Within RPBE ΔSCF on r2SCAN+rVV10 geometries, an O atom (in C5O5W; bonded to C, and to W of the surface) of the adsorbed product of the step W(CO)6 → W(CO)5* + CO* on bare W(110) slab (coverage 0.88 per nm²) (remark: its lab check passed, but had no case like this; the product may have lower forms) is found to have an O 1s core-level binding energy relative to E_F (calibrated against one experimental peak) of 530.81 eV.